compound & symmetry & system & experiment & theory & remark & result \\
\hline
orthorhombic niobium iridium silicide NbIrSi & Pnma & (100)-oriented surface, film thickness 9.6 Å & - & PW91 & doubtful: it includes the strain energy of another functional's geometry & E$_{surf}$ 2.94 J/m² \\
zinc-blende SiGe & F-43m & - & - & DFT (LDA) & - & mean atomic volume 20.6 Å3/atom \\
orthorhombic Cd$_{2}$ZnSTe$_{2}$ & Imm2 & - & - & DFT (LDA) & - & theoretical electronic band gap 0.47 eV \\
hexagonal nickel germanide Ni$_{2}$Ge & P6$_{3}$/mmc & (10-10)-oriented surface, film thickness 3.4 Å & - & DFT (LDA) & - & WF 4.63 eV \\
monoclinic yttrium thorium phosphide YTh$_{3}$P$_{8}$ & Pm & - & - & PET-OMat-S (machine-learned potential) & - & mean atomic volume 21.1 Å3/atom \\
rhombohedral lithium actinium mercury germanide LiAc$_{4}$HgGe$_{2}$ & R-3m & magnesium-for-mercury substitution, substituted fraction x = 1/4 & - & DFT-PBEsol & - & near-Fermi-level density of states (DOS, window half-width ≈ 0.4 eV) 0.835 states/eV per atom \\
In3Ga2P3As2 & Imm2 & - & - & DFT (LDA) & - & E$_{form}$ -0.25 eV atom⁻¹ \\
Zr2InC MAX phase & P63/mmc & Ga substituting for In, 1 in 8 & - & SevenNet-0 (machine-learned potential) & - & ΔE$_{sub}$ -0.06 eV \\
CrB-type ScSi & Cmcm & (001)-oriented surface, film thickness 5.5 Å & - & DFT-PBEsol & - & E$_{surf}$ 1.68 J/m² \\
tetragonal chromium silicide CrSi$_{2}$ & I4/mmm & (110)-oriented surface, film thickness 8.6 Å & - & SevenNet-l3i5 (machine-learned potential) & - & E$_{surf}$ 1.60 J/m² \\
C & - & substitutional boron atom in a sheet, with 3.12% boron and +2% equibiaxial strain in the sheet plane & - & DFT-HSE06 & - & WF 5.27 eV \\
orthorhombic BN & Fmm2 & two-dimensional crystal, thickness of 4 layers & BN (cubic, F-43m): electron affinity -0.3 eV & HSE06@PBE & - & electron affinity χ 1.53 eV \\
trigonal AgCuAl intermetallic & P3m1 & (11-20)-oriented surface, film thickness 5.6 Å & - & DFT-PBEsol & - & mean NN distance 2.499 Å; extent of the slab's atomic coordinates along the surface normal 4.213 Å; closest atom–atom distance 2.412 Å \\
rhombohedral ordered Ge$_{0.2}$Si$_{0.8}$ & R3m & neutral germanium-site vacancy (site 1 of 2), 30 atoms/cell & - & DFT-PBEsol & - & average outward movement of the atoms coordinating the defect site -0.388 Å; largest host-atom relaxation distance 0.658 Å \\
hcp Zn & - & (10-10)-oriented surface, film thickness 13.7 Å & - & RPBE & - & near-Fermi-level density of states (DOS, window half-width ≈ 0.4 eV) 0.282 states/eV per atom \\
tetragonal AlBP$_{2}$ & P-4m2 & - & - & DFT-PBE & - & frequency of the highest optical mode at Γ in the computed cell 656.3 cm⁻¹ \\
3R-MoSSe & R3m & two-dimensional crystal, thickness of 4 layers & - & HSE03 & doubtful: the step to a band edge, which was taken from another method's bands, may not hold here & ionization potential (IP) 3.77 eV \\
orthorhombic niobium tungsten molybdenum selenide NbWMo$_{2}$Se$_{8}$ & Pmm2 & antimony-for-selenium substitution (site 1 of 4), substituted fraction x = 1/16 & - & r²SCAN+D3(BJ) & - & ΔE$_{sub}$ 2.16 eV \\
Al6AsNSb4 & P3m1 & - & - & PET-OMAD-S (machine-learned potential) & - & mean atomic volume 24.6 Å3/atom \\
trigonal GaAlNP & P3m1 & (11-20)-oriented surface, film thickness 3.5 Å & - & DFT (LDA) & - & E$_{surf}$ 0.59 J/m² \\
cubic sodium copper zinc hydride NaCuZn$_{2}$H$_{6}$ & Fm-3m & - & - & RPBE & - & E$_{form}$ 0.38 eV atom⁻¹ \\
Sc3Al2N5 & C2/m & - & - & AM05 & - & theoretical electronic band gap 0.37 eV \\
rhombohedral ordered LiTa$_{0.5}$Nb$_{0.5}$O$_{3}$ & R3 & - & - & HSE06@PBE & - & theoretical electronic band gap 6.04 eV \\
MoSi & P213 & - & - & DFT-PBEsol & doubtful: the average over energy may be far from the value at the Fermi level itself, and can even change the other way & near-Fermi-level density of states (DOS, window half-width ≈ 0.4 eV) 0.651 states/eV per atom \\